- Ni₂S₃ (R3̄c): DFT-r2SCAN absorption cross section per unit volume of a small sphere in water from 400 to 700 nm 17 μm²/μm³, absorption cross section per unit volume of a small sphere in water from 700 to 1350 nm 6.0 μm²/μm³
- WCrIr₆ (P4/mmm): DFT-r2SCAN atomic volume 14.2 A^3/atom